r2SCAN+rVV10 predicts that the reaction O-Mo(NtBu)2(NMe2)* + H → O-Mo(NtBu)2* + HNMe2 (ligand's removal by a hydrogen atom; following O-H* + Mo(NtBu)2(NMe2)2 → O-Mo(NtBu)2(NMe2)* + HNMe2; the grafted Mo is bonded to one O of the surface) on α-cristobalite SiO₂(101) with 4.9 single Si-OH groups per nm² (A = 1.63 nm² per surface cell) (remark: not checked against measurements; the surface has already gained unpaired spins) has a barrier height referenced to the adsorbed state of 0.32 eV.
RPBE//r2SCAN+rVV10 gives the reaction NH3(g) → NH2* + H* (dissociative adsorption) at two bonded surface atoms (bare Si and bare Si) on H/Si(110) surface, H-covered everywhere but the reaction site (A = 1.25 nm² per surface cell) (remark: r2SCAN+rVV10 missed its lab check on barriers) a barrier height referenced to the adsorbed state of 1.00 eV, an apparent activation energy (TS relative to the separated reactants) of 0.03 eV and a backward reaction barrier of 1.87 eV.
RPBE//r2SCAN+rVV10 predicts that the etch step (*Ge)2(*GeH)SiH + HF(g) → (*Ge)(*GeH)SiHF + *GeH (HF breaking the Si-Ge back bond) on hydrogen-passivated Si₀.₅Ge₀.₅(100)-2×1 surface with a single H bonded to every dimer atom (reacting Si: initial d(Si-H) = 1.49 Å, d(Si-Ge) = 2.38, 2.39, 2.45 Å, 2.39 Å bond broken, 1.22 nm² supercell) (remark: r2SCAN+rVV10 missed its lab check on barriers; one random arrangement of the alloy) has an E_act (adsorbed reactants → TS) of 1.57 eV, an E(TS) − E(separated reactants) of 1.60 eV, a ΔE‡_rev of 1.71 eV and an effective barrier (largest energy rise from an earlier to a later state along the pathway) of 1.60 eV.
optB88-vdW//r2SCAN+rVV10 gives the reaction CoCp(CO)2 → CoC7H5O2* (in which the surface's Si-N bond parts; CoCp(CO)2 = dicarbonyl(cyclopentadienyl)cobalt) on amorphous Si3N4 with 4.3 NH2 and 4.3 NH per nm² (1.16 nm² cell) (remark: r2SCAN+rVV10 missed its lab check on barriers; its edge-sharing tetrahedra may be unusually reactive; one patch of a glass that a learned potential made; the slab has a lower form) a surface reaction barrier starting from the adsorbed state of 1.48 eV and an apparent barrier (transition state vs. separated reactants) of 0.67 eV.
r2SCAN+rVV10 gives the reaction CH3S* + H2 → MeSH + H* at a full inhibitor layer of methanethiol (bound by MeSH → CH3S* + ½ H2; 7.8 per nm²) on bare molybdenum(110) (A = 1.54 nm² per cell) (remark: this method missed its lab check on layers' densities and losses) a surface reaction barrier starting from the adsorbed state of 0.99 eV, an apparent barrier (transition state vs. separated reactants) of 0.95 eV, a reaction energy from the separated reactants to the adsorbed products of 0.83 eV, an energy of the separated products relative to the separated reactants of 1.38 eV, an energy of the separated products relative to the separated reactants, with surface annealing of 0.88 eV and an E_des of the gaseous product of 0.55 eV.
HSE06-D3(BJ)//r2SCAN+rVV10 gives the reaction O-H* + SiH2Cl2 → O-SiH2Cl* + HCl (first ligand exchange) on hydroxylated α-Al2O3(0001), with 15.3 bridging OH per nm² (1.37 nm² cell) (remark: r2SCAN+rVV10 missed its lab check on barriers) a barrier height referenced to the adsorbed state of 0.34 eV, an apparent activation energy (TS relative to the separated reactants) of -0.39 eV, a reverse barrier (from the adsorbed state) of 0.29 eV and an overall energy barrier including desorption (largest rise from any state to a later one) of 0.67 eV.
RPBE//r2SCAN+rVV10 predicts that the reaction HfCp2Me2 → C12H15Hf* + H* (by C-H scission; HfCp2Me2 = bis(cyclopentadienyl)dimethylhafnium) on clean C54-TiSi₂(001) (A = 1.57 nm² per cell) (remark: r2SCAN+rVV10 missed its lab check on barriers; a lower, reacted state exists; the slab has a lower form) has a surface reaction barrier starting from the adsorbed state of 1.36 eV.